Simulation summary

At the TASK level, a near-interface In vacancy at Al₂O₃ on cation-terminated In₀.₅Ga₀.₅As(001) (6.4 Å into the In0.5Ga0.5As from interface 2, the lower cation-terminated (001) face of In0.5Ga0.5As against Al2O3, at a site bonded to 4 As) (remark: one site in one model; one charge is only metastable; the defect moves or rebonds away from this site; the same calculation in HSE06 missed its lab check) shows a (+3/+1) charge transition level above the VBM of In₀.₅Ga₀.₅As of -0.09 eV, a (+2/+1) charge transition level above the VBM of In₀.₅Ga₀.₅As of -0.59 eV and a (0/-1) charge transition level above the VBM of In₀.₅Ga₀.₅As of -0.14 eV.